DFT results

bare W(110), reaction Mo(C6H6)2 → C12H11Mo* + H* (by C-H scission) at a full inhibitor layer of acetylacetone (enol) (bound by Hacac → C5H7O2* + ½ H2; 2.7 per nm²), 1.48 nm² cell
functional: rev-vdW-DF2//r²SCAN+rVV10
remark: not checked against measurements; an unconfirmed saddle; the top may be a constrained point on the way into the layer
activation barrier (from the adsorbed state): 3.25 eV